According to harmonic transition-state theory on rev-vdW-DF2, the elementary step CH3CH(CH3)OH* → CH3C(CH3)OH* + H* on EtCp-covered Ru(0001) (1.9 EtCp nm⁻²) (lateral cell area: 1.59 nm²) (remark: this method missed its lab check on clean surfaces' barriers; any barrier to entering the layer is left out; may be too fast, as any rise to the separated fragments isn't counted) has a log10 of the reaction probability per collision from the gas (300 °C, if the layer doesn't block it) of -6.0.